Computed values

CaZnC4 [P6/mmm] / r²SCAN+rVV10 / theoretical density 3.04 g/cm³ / energy above the convex hull of competing phases 71 meV per atom / energy of cohesion 5.87 eV atom⁻¹ / N(EF) 0.23 per eV per atom
KAg3GaTa3O12 [R-3] / r²SCAN / theoretical density 8.29 g/cm³ / energy above the convex hull of competing phases 75 meV per atom / energy of cohesion 5.58 eV atom⁻¹ / N(EF) 0.26 per eV per atom
Cs5RbPtTe2 [Amm2] / r²SCAN+rVV10 / theoretical density 4.89 g/cm³ / energy above the convex hull of competing phases 26 meV per atom / energy of cohesion 2.61 eV atom⁻¹
Cu29Se16 [Pm] / r²SCAN / theoretical density 6.73 g/cm³ / energy above the convex hull of competing phases 40 meV per atom / energy of cohesion 3.54 eV atom⁻¹ / N(EF) 0.36 per eV per atom
copper monotelluride [R-3m] / r²SCAN+D4 / theoretical density 6.77 g/cm³ / energy above the convex hull of competing phases 75 meV per atom / N(EF) 0.61 per eV per atom [measured: CuTe (orthorhombic, Pmmn): density = 7.09 g/cm³ (298 K)]
VW6MnZn8Al16 [Pm] / r²SCAN+rVV10 / theoretical density 7.79 g/cm³ / energy above the convex hull of competing phases 21 meV per atom / energy of cohesion 4.28 eV atom⁻¹ / N(EF) 0.15 per eV per atom
Ca2HgN2 [I4/mmm] / r²SCAN+rVV10 / theoretical density 6.07 g/cm³ / energy above the convex hull of competing phases 38 meV per atom / energy of cohesion 3.68 eV atom⁻¹ / N(EF) 0.07 per eV per atom
Zr3Pd2InN [Fd-3m] / PBEsol / theoretical density 8.82 g/cm³ / energy above the convex hull of competing phases -1 meV per atom / N(EF) 0.56 per eV per atom
Hf3ZnO [Cmcm] / r²SCAN / theoretical density 12.67 g/cm³ / energy above the convex hull of competing phases 40 meV per atom / energy of cohesion 5.91 eV atom⁻¹ / N(EF) 0.51 per eV per atom
CaSb2Br2 [R-3m] / vdW-DF3-opt2 / theoretical density 4.36 g/cm³ / energy above the convex hull of competing phases 55 meV per atom
Sc2Rh3Pb2 [I4/mmm] / r²SCAN / theoretical density 9.85 g/cm³ / energy of cohesion 4.92 eV atom⁻¹ / N(EF) 0.34 per eV per atom
Hg2SiO4 [Fddd] / r²SCAN / theoretical density 8.18 g/cm³ / energy above the convex hull of competing phases 15 meV per atom / energy of cohesion 3.91 eV atom⁻¹
CsSc3S5 [P21/m] / r²SCAN+rVV10 / theoretical density 3.35 g/cm³ / energy above the convex hull of competing phases -20 meV per atom / energy of cohesion 5.38 eV atom⁻¹
W3FeRu2C [Fd-3m] / r²SCAN / theoretical density 14.91 g/cm³ / energy of cohesion 6.91 eV atom⁻¹ / N(EF) 0.681 per eV per atom
trivanadium heptoxide [I2_12_12_1] / r²SCAN+U / theoretical density 2.61 g/cm³ / energy above the convex hull of competing phases 36 meV per atom [measured: V3O7 (C2/c): density = 3.46 g/cm³ (single crystal, macroscopic density)]
Ti12Mo4N15 [P4/mmm] / r²SCAN / theoretical density 6.38 g/cm³ / energy above the convex hull of competing phases 36 meV per atom / energy of cohesion 6.43 eV atom⁻¹ / N(EF) 0.40 per eV per atom
LiAlC [R-3m] / r²SCAN+rVV10 / theoretical density 2.05 g/cm³ / energy above the convex hull of competing phases 106 meV per atom / energy of cohesion 4.49 eV atom⁻¹
Mg2ZnTe3 [Cc] / r²SCAN+rVV10 / theoretical density 4.35 g/cm³ / energy above the convex hull of competing phases 14 meV per atom / energy of cohesion 2.99 eV atom⁻¹
K3LuF6 [Ia-3] / r²SCAN / theoretical density 3.45 g/cm³ / energy above the convex hull of competing phases 37 meV per atom / energy of cohesion 4.75 eV atom⁻¹
BaSc2RuGe [P4/nmm] / r²SCAN / theoretical density 5.51 g/cm³ / energy of cohesion 4.79 eV atom⁻¹ / N(EF) 0.061 per eV per atom
TaOI2 [C2/m] / r²SCAN+rVV10 / theoretical density 6.97 g/cm³ / energy above the convex hull of competing phases -15 meV per atom / energy of cohesion 5.00 eV atom⁻¹
CoRhGe2 [Pmc2_1] / r²SCAN / theoretical density 9.08 g/cm³ / energy above the convex hull of competing phases 25 meV per atom / energy of cohesion 4.79 eV atom⁻¹ / N(EF) 0.24 per eV per atom
In2SbSeS [P-3m1] / r²SCAN+rVV10 / theoretical density 5.19 g/cm³ / energy above the convex hull of competing phases 40 meV per atom / energy of cohesion 3.29 eV atom⁻¹
Mg9Zn2O10(OH)F [P2/m] / r²SCAN+rVV10 / theoretical density 4.07 g/cm³ / energy above the convex hull of competing phases 20 meV per atom / energy of cohesion 4.98 eV atom⁻¹